| formula | method | remark | mass density (ρ) [g/cm^3] | average number of nearest neighbors per atom | average bond length d_avg [Å] | formation energy [eV/atom] |
|---|---|---|---|---|---|---|
| melt-quenched amorphous Fe56Co23B21 | r2SCAN | a learned potential made the glass | 7.577 | 12.2 | 2.455 | 0.00687 |